Calculated properties

crystal, space group, theory, magnetic moment per atom [μB/atom]
monoclinic NbP₂S₆V, C2, DFT-r2SCAN, 0.00